Relaxed structures from a DFT study of Mo(cyclo[CCHCHCHCH]) adsorbed on Mo/Si-terminated tetragonal MoSi2(110)

They can include metastable forms and reference structures, such as a clean host or a free molecule. Learned potentials proposed many of the starting structures, and made any amorphous part.

A slab (C5H4Mo29Si56), relaxed in rev-vdW-DF2 with the first 42 atoms held:
94
Lattice="12.0174 0 0 -6.0044 10.4182 0 0 0 25" pbc="T T F"
Si 10.746 0.245 6
Mo 8.155 0.744 6
Si 5.564 1.243 6
Si 3.021 1.733 6
Mo 0.43 2.232 6
Si 9.857 2.732 6
Si 7.314 3.222 6
Mo 4.723 3.721 6
Si 2.132 4.22 6
Si -0.411 4.71 6
Mo -3.002 5.209 6
Si 6.424 5.708 6
Si 3.881 6.198 6
Mo 1.29 6.697 6
Si -1.301 7.197 6
Si -3.844 7.686 6
Mo 5.583 8.186 6
Si 2.992 8.685 6
Si 0.449 9.175 6
Mo -2.142 9.674 6
Si -4.733 10.173 6
Mo 0 0 8.274
Si 9.426 0.499 8.274
Si 6.884 0.989 8.274
Mo 4.293 1.488 8.274
Si 1.702 1.988 8.274
Si -0.841 2.477 8.274
Mo 8.585 2.977 8.274
Si 5.994 3.476 8.274
Si 3.451 3.966 8.274
Mo 0.86 4.465 8.274
Si -1.731 4.964 8.274
Si 7.744 5.454 8.274
Mo 5.153 5.953 8.274
Si 2.562 6.452 8.274
Si 0.019 6.942 8.274
Mo -2.572 7.441 8.274
Si 6.854 7.941 8.274
Si 4.312 8.431 8.274
Mo 1.721 8.93 8.274
Si -0.871 9.429 8.274
Si -3.413 9.919 8.274
Mo 8.153 0.729 10.5
Mo 0.431 2.251 10.5
Mo 4.722 3.733 10.53
Mo -2.998 5.2 10.531
Mo 1.29 6.7 10.513
Mo -2.142 9.687 10.512
Si 10.742 0.256 10.55
Si 5.563 1.233 10.557
Si 3.017 1.743 10.558
Si 9.865 2.725 10.56
Si 7.313 3.199 10.557
Si 2.134 4.224 10.568
Si -0.418 4.72 10.579
Si 6.432 5.715 10.597
Si 3.882 6.201 10.581
Si -1.307 7.201 10.561
Si -3.853 7.69 10.603
Mo 5.582 8.175 10.552
Si 2.995 8.678 10.568
Si 0.439 9.171 10.57
Si -4.73 10.187 10.562
Mo -0.02 0.072 12.697
Mo 4.287 1.491 12.705
Mo 8.602 2.901 12.704
Mo 0.871 4.494 12.716
Mo 1.712 8.905 12.713
Si 9.404 0.447 12.802
Si 6.905 0.964 12.804
Si 1.679 2.012 12.798
Si -0.813 2.543 12.813
Si 5.958 3.402 12.806
Si 3.478 3.988 12.846
Si 7.736 5.238 12.777
Si 2.563 6.434 12.815
Si 0.011 6.95 12.813
Mo -2.601 7.45 12.752
Si 4.308 8.463 12.837
Si -0.907 9.417 12.841
Si -1.756 4.985 12.918
Mo 5.188 5.925 12.865
Si 6.83 8.163 12.924
Si -3.384 9.949 12.854
Mo 7.627 6.689 14.639
C 5.544 6.011 15.018
H 6.525 4.013 15.451
H 5.182 8.184 15.553
C 6.422 5.069 15.699
C 5.714 7.258 15.755
C 7.115 5.731 16.756
C 6.674 7.077 16.795
H 7.87 5.29 17.406
H 7.036 7.846 17.476

A slab (C5H4Mo29Si56), relaxed in rev-vdW-DF2 with the first 42 atoms held:
94
Lattice="12.0174 0 0 -6.0044 10.4182 0 0 0 25" pbc="T T F"
Si 10.746 0.245 6
Mo 8.155 0.744 6
Si 5.564 1.243 6
Si 3.021 1.733 6
Mo 0.43 2.232 6
Si 9.857 2.732 6
Si 7.314 3.222 6
Mo 4.723 3.721 6
Si 2.132 4.22 6
Si -0.411 4.71 6
Mo -3.002 5.209 6
Si 6.424 5.708 6
Si 3.881 6.198 6
Mo 1.29 6.697 6
Si -1.301 7.197 6
Si -3.844 7.686 6
Mo 5.583 8.186 6
Si 2.992 8.685 6
Si 0.449 9.175 6
Mo -2.142 9.674 6
Si -4.733 10.173 6
Mo 0 0 8.274
Si 9.426 0.499 8.274
Si 6.884 0.989 8.274
Mo 4.293 1.488 8.274
Si 1.702 1.988 8.274
Si -0.841 2.477 8.274
Mo 8.585 2.977 8.274
Si 5.994 3.476 8.274
Si 3.451 3.966 8.274
Mo 0.86 4.465 8.274
Si -1.731 4.964 8.274
Si 7.744 5.454 8.274
Mo 5.153 5.953 8.274
Si 2.562 6.452 8.274
Si 0.019 6.942 8.274
Mo -2.572 7.441 8.274
Si 6.854 7.941 8.274
Si 4.312 8.431 8.274
Mo 1.721 8.93 8.274
Si -0.871 9.429 8.274
Si -3.413 9.919 8.274
Mo 8.161 0.743 10.512
Mo 0.428 2.23 10.513
Mo -2.998 5.212 10.505
Mo 1.284 6.704 10.505
Mo 5.583 8.187 10.512
Mo -2.139 9.688 10.522
Si 10.747 0.239 10.574
Si 5.567 1.246 10.588
Si 3.022 1.738 10.591
Si 9.875 2.729 10.555
Si 7.324 3.222 10.554
Mo 4.72 3.709 10.555
Si 2.124 4.227 10.555
Si -0.426 4.718 10.553
Si 6.426 5.7 10.583
Si 3.876 6.194 10.583
Si -1.301 7.202 10.562
Si -3.852 7.686 10.567
Si 2.996 8.68 10.573
Si 0.442 9.18 10.571
Si -4.725 10.169 10.574
Mo 8.624 2.977 12.69
Mo 0.829 4.488 12.69
Mo -2.575 7.461 12.705
Mo 1.716 8.931 12.714
Mo 6.017 10.399 12.72
Si 9.408 0.502 12.832
Si 6.943 0.973 12.804
Si 1.641 1.991 12.809
Si -1.767 4.984 12.827
Mo 5.148 5.931 12.774
Si 2.523 6.474 12.848
Si 0.032 6.952 12.811
Si 6.817 7.931 12.831
Si 4.343 8.405 12.836
Si -0.915 9.444 12.841
Si -3.363 9.919 12.836
Mo 4.299 1.514 12.871
Si -0.798 2.469 12.851
Si 6.157 3.469 12.854
Si 3.3 4.019 12.856
Si 7.788 5.459 12.856
Mo 4.779 4.005 14.733
C 4.355 1.837 15.007
H 6.569 1.71 15.501
H 2.259 2.555 15.503
C 5.587 2.119 15.737
C 3.322 2.562 15.738
C 5.306 2.992 16.827
C 3.914 3.265 16.827
H 6.035 3.411 17.518
H 3.397 3.929 17.519
